Computed values

compound	symmetry	system	functional	remark	result
GaSb	F-43m	Sn on Ga's site at the coherent twin boundary on (111), a rotation twin, charge +1	PBEsol on r²SCAN geometries	not checked against measurements	dopant segregation energy at the site closest to the fault plane, taken from the side of the polar fault with the lower dopant energy, negative values meaning segregation is favored -0.034 eV
copper (Cu)	Fm$\bar{3}$m	substitutional Pt on the Cu site at the (111) intrinsic stacking fault	PBEsol on r²SCAN geometries	not checked against measurements	ΔE$_{seg}$ (site adjacent to the fault plane, nearest position, negative = segregation favored) 0.006 eV; ΔE$_{seg}$ (most favorable site near the fault, negative = segregation favored) -0.006 eV
ruthenium (Ru)	P6$_3$/mmc	Pb_Ru at the (0001) I2 stacking fault	PBEsol on r²SCAN geometries	not checked against measurements; the reference site may not be converged	ΔE$_{seg}$ (site adjacent to the fault plane, nearest position, negative = segregation favored) -0.996 eV
silicon carbide (SiC)	P6$_3$mc	substitutional Tl on the Si site at the (4,2) single Shockley stacking fault on the (0001) plane, 6H polytype, Zhdanov notation read towards the Si face, charge state -1	r²SCAN	not checked against measurements	dopant segregation energy at the site closest to the fault plane, taken from the side of the polar fault with the lower dopant energy, negative values meaning segregation is favored 0.018 eV; minimum segregation energy over sites near the planar fault, for the side of the polar fault on which the defect has the lower energy, negative if bound to the fault -0.044 eV
Mo in place of one Si atom 3.0 Å below the Co/Si-terminated CoSi(100) surface	-	-	rev-vdW-DF2	this method missed its lab check on pure metals	segregation energy E$_{seg}$ with respect to the same type of site at a depth of 4.4 Å (negative if this site is favoured) -0.05 eV
silicon (Si)	P6$_3$/mmc	substitutional In on the Si site at the I3 (T2) (0001) stacking fault, charge state -1	PBEsol on rescaled r²SCAN geometries (VASP)	not checked against measurements	ΔE$_{seg}$ (site adjacent to the fault plane, nearest position, negative = segregation favored) 0.022 eV
Ag in place of one Si atom 0.6 Å below the Ni-terminated δ-Ni2Si(100) surface	-	axes b < a < c	r²SCAN+rVV10 on rescaled rev-vdW-DF2 geometries	the same calculation in rev-vdW-DF2 missed its lab check on pure metals	segregation energy E$_{seg}$ with respect to the same type of site at a depth of 3.5 Å (negative if this site is favoured) -0.36 eV
ZnO	P63mc	N on O's site at the I2 stacking fault on (0001), charge -1	r²SCAN	not checked against measurements	dopant segregation energy at the site closest to the fault plane, taken from the side of the polar fault with the lower dopant energy, negative values meaning segregation is favored 0.052 eV; minimum segregation energy over sites near the planar fault, for the side of the polar fault on which the defect has the lower energy, negative if bound to the fault -0.011 eV